reaction CH3N(C)CH2CNCH* + O* → CH3N(C)CH2CNC* + OH* on the Ni(111) surface by harmonic transition-state theory on rev-vdW-DF2 (remark: this method missed its lab check on barriers) => lg(k_f/s⁻¹) at 200 °C, site-normalised, unit coverages 1.1, lg(k_f/s⁻¹) at 300 °C, site-normalised, unit coverages 3.2, lg(k_f/s⁻¹) at 400 °C, site-normalised, unit coverages 4.8, log10 of the reverse rate coefficient in s⁻¹ per surface site at 300 °C, for unit coverages of the reacting species 3.2
RuOF2* → RuOF* + F* on Ru(0001) by harmonic transition-state theory on r2SCAN+rVV10//rev-vdW-DF2 (remark: the same calculation in rev-vdW-DF2 missed its lab check on barriers; may be bound too weakly, as this method favours another spin) => 200 °C forward rate constant, log10(k/s⁻¹) 10.1, 300 °C forward rate constant, log10(k/s⁻¹) 10.6, 400 °C forward rate constant, log10(k/s⁻¹) 11.0, log10 of the reverse rate coefficient in s⁻¹ per surface site at 300 °C, for unit coverages of the reacting species 8.5, log10 of the reaction probability per gas-surface collision at 300 °C 0.0
cyclo[CH2CH2CH2CH2CH]* → cyclo[CH2CH2CH2CHCH]* + H* on Ru/Si-terminated CsCl-type RuSi(110) by harmonic transition-state theory on optB88-vdW//rev-vdW-DF2 (remark: the same calculation in rev-vdW-DF2 missed its lab check on barriers) => 200 °C forward rate constant, log10(k/s⁻¹) 5.7, 300 °C forward rate constant, log10(k/s⁻¹) 7.0, 400 °C forward rate constant, log10(k/s⁻¹) 8.0, log10 of the reverse rate coefficient in s⁻¹ per surface site at 300 °C, for unit coverages of the reacting species 5.9
the reaction CHC* → CH* + C* on Si-terminated tetragonal MoSi2(112) by harmonic transition-state theory on r2SCAN+rVV10//rev-vdW-DF2 (remark: the same calculation in rev-vdW-DF2 missed its lab check on barriers; a much lower path may exist) => 200 °C forward rate constant, log10(k/s⁻¹) -10.4, 300 °C forward rate constant, log10(k/s⁻¹) -6.3, 400 °C forward rate constant, log10(k/s⁻¹) -3.3
*Nb(CH2)(CH3)2Cl2 → *Nb(CH3)2Cl2 + *CH2 on the Si-terminated (10-12) facet of NbSi2 by harmonic transition-state theory on optB88-vdW//rev-vdW-DF2 (remark: the same calculation in rev-vdW-DF2 missed its lab check on barriers; a bond is so stretched that an adsorbate may be little more than its pieces; the barrier may be far too high, as the path may not begin at the reactant's lowest pose) => 200 °C forward rate constant, log10(k/s⁻¹) 0.4, 300 °C forward rate constant, log10(k/s⁻¹) 2.6, 400 °C forward rate constant, log10(k/s⁻¹) 4.1
reaction cyclo[CCHCHCHCH]* → CHCHCHCHC* on Si-terminated ZrSi2(021) (axes c < a < b) by harmonic transition-state theory on r2SCAN+rVV10//rev-vdW-DF2 (remark: the same calculation in rev-vdW-DF2 missed its lab check on barriers) => 200 °C forward rate constant, log10(k/s⁻¹) 4.0, 300 °C forward rate constant, log10(k/s⁻¹) 5.7, 400 °C forward rate constant, log10(k/s⁻¹) 6.9, log10 of the reverse rate constant in s⁻¹ at 300 °C 6.4
splitting of RhCl(PF3)2* into RhCl(PF3)* and PF3* on the (111) face of rhodium with preadsorbed chlorine at 2.5 × 10¹⁴ cm⁻², slab area 1.57 × 10⁻¹⁴ cm² per cell by harmonic transition-state theory on RPBE//rev-vdW-DF2 (remark: it may split as it lands; no saddle, as the path falls straight to the products; may be too fast, as any rise to the separated fragments isn't counted) => 200 °C forward rate constant, log10(k/s⁻¹) 11.0, 300 °C forward rate constant, log10(k/s⁻¹) 11.2, 400 °C forward rate constant, log10(k/s⁻¹) 11.4
the reaction iPr-amd* + CH3CH2OH* → HiPr-amd* + CH3CH2O* on Cu(111), HiPr-amd: N,N'-diisopropylacetamidine, iPr-amd: N,N'-diisopropylacetamidinate by harmonic transition-state theory on RPBE//rev-vdW-DF2 => lg(k_f/s⁻¹) at 200 °C, site-normalised, unit coverages 6.1, lg(k_f/s⁻¹) at 300 °C, site-normalised, unit coverages 6.9, lg(k_f/s⁻¹) at 400 °C, site-normalised, unit coverages 7.5, log10 of the reverse rate coefficient in s⁻¹ per surface site at 300 °C, for unit coverages of the reacting species 4.5
Co–O bond cleavage in adsorbed CoO on Co(0001), leaving Co* and O* by harmonic transition-state theory on optB88-vdW//rev-vdW-DF2 (remark: the same calculation in rev-vdW-DF2 missed its lab check on barriers; the saddle has no imaginary mode on a rigid slab) => 200 °C forward rate constant, log10(k/s⁻¹) 11.8, 300 °C forward rate constant, log10(k/s⁻¹) 11.9, 400 °C forward rate constant, log10(k/s⁻¹) 12.0, log10 of the reverse rate coefficient in s⁻¹ per surface site at 300 °C, for unit coverages of the reacting species 9.9
the reaction Al(CH3CH(CH2)CH3)2(Me-amd)* → Al(CH3CH(CH2)CH3)2* + Me-amd* on Al/Sc-terminated Al3Sc(111), Me-amd: N,N'-dimethylacetamidinate by harmonic transition-state theory on rev-vdW-DF2 (remark: this method missed its lab check on barriers) => 200 °C forward rate constant, log10(k/s⁻¹) 10.5, 300 °C forward rate constant, log10(k/s⁻¹) 10.9, 400 °C forward rate constant, log10(k/s⁻¹) 11.1, log10 of the reverse rate coefficient in s⁻¹ per surface site at 300 °C, for unit coverages of the reacting species 6.3, log10 of the reaction probability per gas-surface collision at 300 °C 0.0
dissociation of adsorbed CNH into adsorbed CN and adsorbed H on the Si-terminated (021) surface of C49-TiSi2 (indexed with a < c < b) by harmonic transition-state theory on rev-vdW-DF2 (remark: this method missed its lab check on barriers) => 200 °C forward rate constant, log10(k/s⁻¹) 4.5, 300 °C forward rate constant, log10(k/s⁻¹) 6.2, 400 °C forward rate constant, log10(k/s⁻¹) 7.4, log10 of the reverse rate coefficient in s⁻¹ per surface site at 300 °C, for unit coverages of the reacting species 4.8
reaction Ru(acac)2(CO)2* → Ru(acac)(CO)2* + acac* on Al-terminated RuAl(100), acac: acetylacetonate by harmonic transition-state theory on rev-vdW-DF2 (remark: this method missed its lab check on barriers) => 200 °C forward rate constant, log10(k/s⁻¹) 9.7, 300 °C forward rate constant, log10(k/s⁻¹) 10.6, 400 °C forward rate constant, log10(k/s⁻¹) 11.2, log10 of the reverse rate coefficient in s⁻¹ per surface site at 300 °C, for unit coverages of the reacting species -8.9, log10 of the reaction probability per gas-surface collision at 300 °C 0.0
reaction H2* → 2 H* on Al-terminated θ-CuAl2(001) precovered with 9.6 Cl per nm², slab area 1.46 × 10⁻¹⁴ cm² per cell by harmonic transition-state theory on r2SCAN+rVV10//rev-vdW-DF2 (remark: the same calculation in rev-vdW-DF2 missed its lab check on clean surfaces' barriers; the surface itself rearranges; the layer has a lower arrangement that the search missed; the saddle has no imaginary mode on a rigid slab; may include a further rebuilding of the surface; DFT didn't follow the whole path) => 200 °C forward rate constant, log10(k/s⁻¹) -0.1, 300 °C forward rate constant, log10(k/s⁻¹) 1.7, 400 °C forward rate constant, log10(k/s⁻¹) 2.9, log10 of the reverse rate coefficient in s⁻¹ per surface site at 300 °C, for unit coverages of the reacting species 1.1
reaction EtCpH* → (EtCp)* + H* on Al/Co-terminated CoAl(110), EtCpH: 1-ethylcyclopentadiene by harmonic transition-state theory on r2SCAN+rVV10//rev-vdW-DF2 (remark: the same calculation in rev-vdW-DF2 missed its lab check on barriers; the slab's lower magnetic state isn't used) => 200 °C forward rate constant, log10(k/s⁻¹) 7.3, 300 °C forward rate constant, log10(k/s⁻¹) 8.5, 400 °C forward rate constant, log10(k/s⁻¹) 9.4, log10 of the reverse rate coefficient in s⁻¹ per surface site at 300 °C, for unit coverages of the reacting species 4.7, log10 of the reaction probability per gas-surface collision at 300 °C 0.0
reaction W((CH3)3CN)2(N(CH3)2)2* → W(CH3C(CH2)(CH3)N)((CH3)3CN)(N(CH3)2)2* + H* on W(110) by harmonic transition-state theory on optB88-vdW//rev-vdW-DF2 (remark: the same calculation in rev-vdW-DF2 missed its lab check on barriers) => 200 °C forward rate constant, log10(k/s⁻¹) 7.5, 300 °C forward rate constant, log10(k/s⁻¹) 8.5, 400 °C forward rate constant, log10(k/s⁻¹) 9.2, log10 of the reverse rate coefficient in s⁻¹ per surface site at 300 °C, for unit coverages of the reacting species 2.8, log10 of the reaction probability per gas-surface collision at 300 °C 0.0
Al(Me-amd)(CH3)(a) → Al(CH3)(a) + Me-amd(a) over NiAl(110) with Al/Ni termination, Me-amd: N,N'-dimethylacetamidinate by harmonic transition-state theory on rev-vdW-DF2 (remark: this method missed its lab check on barriers; DFT didn't follow the whole path) => 200 °C forward rate constant, log10(k/s⁻¹) 5.5, 300 °C forward rate constant, log10(k/s⁻¹) 6.6, 400 °C forward rate constant, log10(k/s⁻¹) 7.3, log10 of the reverse rate coefficient in s⁻¹ per surface site at 300 °C, for unit coverages of the reacting species 9.7
NH2N* → NHN* + H* on Mo(111) by harmonic transition-state theory on RPBE//rev-vdW-DF2 => 200 °C forward rate constant, log10(k/s⁻¹) 7.6, 300 °C forward rate constant, log10(k/s⁻¹) 8.6, 400 °C forward rate constant, log10(k/s⁻¹) 9.3, log10 of the reverse rate coefficient in s⁻¹ per surface site at 300 °C, for unit coverages of the reacting species 4.6
surface step SiH3OC(CF3)(CHC(CF3)(O))* → SiH2OC(CF3)(CHC(CF3)(O))* + H* on the Ir(211) surface by harmonic transition-state theory on RPBE//rev-vdW-DF2 (remark: it probably has a faster way to split; the saddle is mainly another motion than the bond's breaking) => 200 °C forward rate constant, log10(k/s⁻¹) 12.4, 300 °C forward rate constant, log10(k/s⁻¹) 12.4, 400 °C forward rate constant, log10(k/s⁻¹) 12.4, log10 of the reaction probability per gas-surface collision at 300 °C -0.8
the reaction cyclo[C(CH2CH3)(SiH3)CHCHCHCH]* → cyclo[C(CH2CH3)(SiH2)CHCHCHCH]* + H* on Ni/Si-terminated NiSi(010) (axes b < a < c) by harmonic transition-state theory on RPBE//rev-vdW-DF2 => 200 °C forward rate constant, log10(k/s⁻¹) 12.5, 300 °C forward rate constant, log10(k/s⁻¹) 12.6, 400 °C forward rate constant, log10(k/s⁻¹) 12.7, log10 of the reverse rate coefficient in s⁻¹ per surface site at 300 °C, for unit coverages of the reacting species 8.5, log10 of the reaction probability per gas-surface collision at 300 °C -0.2
AlClI2* → AlI2* + Cl* on the Al-terminated Al3Ti(110) surface by harmonic transition-state theory on rev-vdW-DF2 (remark: this method missed its lab check on barriers) => 200 °C forward rate constant, log10(k/s⁻¹) 10.9, 300 °C forward rate constant, log10(k/s⁻¹) 11.2, 400 °C forward rate constant, log10(k/s⁻¹) 11.4, log10 of the reverse rate coefficient in s⁻¹ per surface site at 300 °C, for unit coverages of the reacting species 11.9, log10 of the reaction probability per gas-surface collision at 300 °C 0.0
the reaction H2O* + Cl* → HCl* + OH* on Si-terminated TaSi2(10-12) by harmonic transition-state theory on rev-vdW-DF2 (remark: this method missed its lab check on barriers) => lg(k_f/s⁻¹) at 200 °C, site-normalised, unit coverages 7.8, lg(k_f/s⁻¹) at 300 °C, site-normalised, unit coverages 8.6, lg(k_f/s⁻¹) at 400 °C, site-normalised, unit coverages 9.1, log10 of the reverse rate coefficient in s⁻¹ per surface site at 300 °C, for unit coverages of the reacting species 10.9
conversion of PtCl2* + H* into PtCl* + HCl* on the Si-terminated PtSi(011) slab (bulk cell with b < a < c) by harmonic transition-state theory on optB88-vdW//rev-vdW-DF2 (remark: the same calculation in rev-vdW-DF2 missed its lab check on barriers; the saddle is only one stage's, and another may be higher; DFT didn't follow the whole path) => lg(k_f/s⁻¹) at 200 °C, site-normalised, unit coverages -2.4, lg(k_f/s⁻¹) at 300 °C, site-normalised, unit coverages 0.4, lg(k_f/s⁻¹) at 400 °C, site-normalised, unit coverages 2.4, log10 of the reverse rate coefficient in s⁻¹ per surface site at 300 °C, for unit coverages of the reacting species 10.5
the reaction PF* → F* + P* on Co/Si-terminated CoSi(100) by harmonic transition-state theory on optB88-vdW//rev-vdW-DF2 (remark: the same calculation in rev-vdW-DF2 missed its lab check on barriers) => 200 °C forward rate constant, log10(k/s⁻¹) 9.3, 300 °C forward rate constant, log10(k/s⁻¹) 9.9, 400 °C forward rate constant, log10(k/s⁻¹) 10.3, log10 of the reverse rate coefficient in s⁻¹ per surface site at 300 °C, for unit coverages of the reacting species 1.2
SiClOH* → SiOH* + Cl* on the Si-terminated Mo5Si3(110) surface by harmonic transition-state theory on rev-vdW-DF2 (remark: this method missed its lab check on barriers) => 200 °C forward rate constant, log10(k/s⁻¹) 4.7, 300 °C forward rate constant, log10(k/s⁻¹) 6.1, 400 °C forward rate constant, log10(k/s⁻¹) 7.1, log10 of the reverse rate coefficient in s⁻¹ per surface site at 300 °C, for unit coverages of the reacting species 3.6